tetragonal SnZnCs₂Se₄ (I4̄2m, no. 121); DFT (LDA); elastic stiffness coefficient c33 89.63 GPa; elastic stiffness coefficient c44 11.55 GPa; highest Γ-point phonon frequency of the simulation cell 244.2 cm⁻¹; Poisson's ratio νH in the Hill approximation 0.284; polycrystalline P-wave velocity 2.947 km s⁻¹; polycrystalline shear wave velocity 1.620 km s⁻¹
tetragonal V₂Ti₂HfN₅ (I4/mmm, no. 139); OFR2; DOS within ~0.2 eV of EF 0.560 states/eV per atom
Ac4Cu4O4Se3S (I4mm); DFT-r2SCAN; conduction-band effective mass 0.25 m0
trigonal ZnHg₂STe₂ (P3m1, no. 156), lithium substituting for mercury (next to 4 Te), 1 of 8 replaced; DFT-HSE06; theoretical maximum gap around the Fermi energy 0.235 eV; theoretical E_gap (HOMO-LUMO) 0.000 eV
bridgmanite (MgSiO₃) (Pnma, no. 62), titanium substituting for magnesium, 1 of 8 replaced; MACE-MPA-0 (machine-learned potential); substitution energy E_sub 0.69 eV
hexagonal Au₂Nb (P6/mmm, no. 191), titanium substituting for gold, 1 of 18 replaced; MS0; DOS within ~0.4 eV of EF 0.496 states/eV per atom; spin polarisation near the Fermi level 10.18 %; highest spin moment of any atom 0.740 μB
rhombohedral Al₃RaBa₂Si₃H₃ (R3, no. 146); PET-MAD-S 1.6 (machine-learned potential); volume per atom 21.9 Å^3/atom
orthorhombic SnCdK₂ (Cmcm, no. 63), neutral native tin interstitial, 32-atom host supercell, chemical potentials taken from the elemental phases; vdW-DF2 (remark: doubtful: it includes the strain energy of another functional's geometry); E_f 1.37 eV
trigonal GaAl₂Fe₉ (P3̄m1, no. 164); mBEEF; magnetic moment 1.80 Bohr magnetons per atom
tetragonal AlNi₅As (P4/mmm, no. 123); DFT-r2SCAN; length of lattice vector a 3.616 Å; lattice constant c 6.341 Å
CaMg8Rh4 (C2/m), neutral Mg-on-Rh antisite, 26-atom cell, from the pure elements; DFT-r2SCAN; E_f 1.10 eV
trigonal PbCs₂Cl₆ (P3̄m1, no. 164), (101̄0) facet, d_slab = 18.9 Å; SevenNet-l3i5 (machine-learned potential); surface formation energy 0.06 J m-2
tiemannite (HgSe), tin substituting for selenium, 25% Sn doping; LDA (VWN); total magnetization of the cell 0.011 μB; highest spin moment of any atom 0.002 μB
monoclinic RhAs₂ (P2₁/c, no. 14), (001) facet, d_slab = 8.4 Å; DFT-HSE06; theoretical energy band gap 0.00 eV [expt.: bulk RhAs2 (P21/c): optical gap 1.15 eV (powder, 298 K, diffuse reflectance)]
AlTa₂C MAX phase (P6₃/mmc, no. 194); HSEsol; DOS within ~0.4 eV of EF 0.248 states/eV per atom
HfTiNbSn (P4mm); DFT-HSE06 (remark: doubtful: it includes the strain energy of another functional's geometry); ΔHf -0.29 eV atom⁻¹